According to r²SCAN, tetragonal Mo5Ru3 (space group P4/mmm, #123) has a DOS within ~0.2 eV of EF of 1.174 states/eV per atom.
At the r²SCAN level, Mo2CuRh (space group I4/mmm) (on the lattice of Mo2IrRh) shows a DOS within ~0.2 eV of EF of 1.215 states/eV per atom, an average electron speed at the Fermi level of 2.994 10⁵ m/s, a free-carrier plasma energy averaged over all directions of 5.633 eV, a bare in-plane plasma frequency ωp,ab of 5.905 eV, a free-carrier plasma energy in the c direction of 5.045 eV and a directionally averaged resistivity–mean free path product of 7.324 10⁻¹⁶ Ω m².
According to AM05, C16 Zr2Ni (uniaxially strained by +2.25% along [110], zero transverse strain) has a DOS within ~0.2 eV of EF of 1.110 states/eV per atom.
At the MS2 level, cubic ZrNbV4 (space group F-43m, #216) shows a DOS within ~0.2 eV of EF of 1.752 states/eV per atom.
According to PBEsol, trigonal SrGa2H2 (space group P-3m1, #164) has a DOS within ~0.2 eV of EF of 0.048 states/eV per atom, a free-carrier plasma energy averaged over all directions of 1.706 eV, a bare in-plane plasma frequency ωp,ab of 1.777 eV, a directionally averaged resistivity–mean free path product of 104.4 10⁻¹⁶ Ω m² and an in-plane ρλ product of 100.1 10⁻¹⁶ Ω m².
At the HSE06 level, cubic LuNi4Au (space group F-43m, #216) shows a DOS within ~0.2 eV of EF of 0.455 states/eV per atom.
According to mBEEF, tetragonal Pb3HgTe4 (space group P4/mmm, #123) has a DOS within ~0.2 eV of EF of 0.373 states/eV per atom.
According to LDA+U, cubic BaFeO3 (space group Pm-3m, #221) (biaxial ε∥ = -2.25%, (001) plane) has a DOS within ~0.2 eV of EF of 0.153 states/eV per atom, a near-EF spin polarization of 74.58 %, a maximum site-projected spin moment of 3.589 μ_B, an E_strained − E_unstrained of 11.98 meV/atom and a direction-averaged in-plane stress σip (positive for tension) of -7.385 GPa.
According to r2SCAN+D3(BJ)-ATM, tetragonal LaSc2Zn (space group P4/mmm, #123) has a DOS within ~0.2 eV of EF of 1.181 states/eV per atom.
According to TM, cubic Ag3Te (space group Pm-3m, #221) has a DOS within ~0.2 eV of EF of 0.220 states/eV per atom and an average electron speed at the Fermi level of 10.32 10⁵ m/s.
According to HSE06, trigonal CoNiW2As4 (space group P-3m1, #164) (in the CoNiW2P4 lattice) has a DOS within ~0.2 eV of EF of 0.226 states/eV per atom.
At the r2SCAN+SOC level, hexagonal Sc2CSb (space group P6_3/mmc, #194) shows a DOS within ~0.2 eV of EF of 0.286 states/eV per atom.
According to vdW-DF3-opt2, trigonal ordered Ga0.5Al0.5As0.25Sb0.75 (space group P3m1, #156) has a DOS within ~0.2 eV of EF of 0.037 states/eV per atom.
According to HSE06, WAlO4 (space group Cmmm) (-3% uniaxial strain along [001]) has a DOS within ~0.2 eV of EF of 0.058 states/eV per atom, an E_strained − E_unstrained of 11.99 meV/atom and a uniaxial stress (tension positive) of -13.35 GPa.
According to MS0, rhombohedral Ti2ZrMo2 (space group R-3m, #166) has a DOS within ~0.2 eV of EF of 1.172 states/eV per atom.
According to vdW-DF2, Pd2Si (space group I4/mmm) has a DOS within ~0.2 eV of EF of 0.454 states/eV per atom, an average electron speed at the Fermi level of 6.460 10⁵ m/s, a polycrystalline shear modulus in the Voigt-Reuss-Hill approximation of 25.39 GPa, an isotropic Young's modulus in the Voigt–Reuss–Hill (VRH) scheme of 70.71 GPa, a νH of 0.392 and a longitudinal sound speed in the polycrystalline material of 4.125 km/s.
According to HSE06, Ti4GaAlN2 (space group P-6m2) has a DOS within ~0.2 eV of EF of 0.331 states/eV per atom.
According to LDA (VWN), ZrNiCuAl (space group P-6m2) has a DOS within ~0.2 eV of EF of 0.636 states/eV per atom.
According to HSE06, trigonal Co2ZnGe2 (space group P-3m1, #164) has a DOS within ~0.2 eV of EF of 0.398 states/eV per atom, a polycrystalline shear modulus in the Voigt-Reuss-Hill approximation of 66.62 GPa, an isotropic Young's modulus in the Voigt–Reuss–Hill (VRH) scheme of 175.8 GPa, an elastic stiffness coefficient c11 of 247.2 GPa, an elastic stiffness coefficient c12 of 98.70 GPa and an elastic stiffness coefficient c13 of 107.2 GPa.
According to HSE06, tetragonal WPd2Ag (space group P4/mmm, #123) ((001)-plane biaxial strain: +1.5%, cell clamped out of plane) has a DOS within ~0.2 eV of EF of 0.361 states/eV per atom, an average electron speed at the Fermi level of 6.881 10⁵ m/s, an E_strained − E_unstrained of 9.341 meV/atom and a direction-averaged in-plane stress σip (positive for tension) of 6.186 GPa.
At the HSE12 level, HfTaSi2 (space group P4/mmm) shows a DOS within ~0.2 eV of EF of 0.478 states/eV per atom and an average electron speed at the Fermi level of 5.940 10⁵ m/s.
According to r2SCAN+D4, AlCu (space group P6/mmm) has a DOS within ~0.2 eV of EF of 0.284 states/eV per atom.
According to BEEF-vdW, WMoSiGe3 (space group Cm) (+1% uniaxial strain along [100], other dimensions held) has a DOS within ~0.2 eV of EF of 0.204 states/eV per atom.
At the AM05 level, trigonal LiAgCu (space group P3m1, #156) (in the PdAgCu lattice) shows a DOS within ~0.2 eV of EF of 0.293 states/eV per atom and an average electron speed at the Fermi level of 10.12 10⁵ m/s.
According to r2SCAN+rVV10, Ta4WRe (space group P4/mmm) has a DOS within ~0.2 eV of EF of 0.625 states/eV per atom.
At the r2SCAN+rVV10 level, tetragonal CaPt2B2C (space group I4/mmm, #139) shows a DOS within ~0.2 eV of EF of 0.137 states/eV per atom.
According to WC, hexagonal ordered ScTe0.5S0.5 (space group P6_3/mmc, #194) (biaxial ε∥ = -3.6%, (0001) plane) has a DOS within ~0.2 eV of EF of 0.295 states/eV per atom.
At the TM level, tetragonal RuTiAl (space group I4mm, #107) shows a DOS within ~0.2 eV of EF of 0.790 states/eV per atom, an average electron speed at the Fermi level of 2.078 10⁵ m/s, a near-EF spin polarization of -2.13 % and a maximum site-projected spin moment of 0.468 μ_B.
At the HSE06 level, tetragonal Al4AsS3 (space group I4/mmm, #139) (+3.6% [001] uniaxial strain) shows a DOS within ~0.2 eV of EF of 0.283 states/eV per atom, an E_strained − E_unstrained of 7.130 meV/atom and a uniaxial stress (tension positive) of 3.207 GPa.
At the SCAN level, tetragonal ordered ZrIn0.5Al0.5 (space group P4/mmm, #123) ((100)-plane biaxial strain: +1%, cell clamped out of plane) shows a DOS within ~0.2 eV of EF of 0.620 states/eV per atom, an average electron speed at the Fermi level of 4.326 10⁵ m/s, an E_strained − E_unstrained of 2.903 meV/atom and a direction-averaged in-plane stress σip (positive for tension) of 2.421 GPa.
According to r²SCAN, tetragonal EuIr2Ge2 (space group I4/mmm, #139) has a DOS within ~0.2 eV of EF of 0.607 states/eV per atom, a near-EF spin polarization of 56.47 % and a maximum site-projected spin moment of 6.808 μ_B.
At the PBEsol level, rhombohedral Zr2CO (space group R-3m, #166) (in the Zr2CN lattice) shows a DOS within ~0.2 eV of EF of 0.295 states/eV per atom and an average electron speed at the Fermi level of 7.015 10⁵ m/s.